Computed values

| compound | symmetry | method | calculated energy band gap [eV] |
|---|---|---|---|
| LiNbIrIn | F-43m | DFT-HSE06 | 1.1 |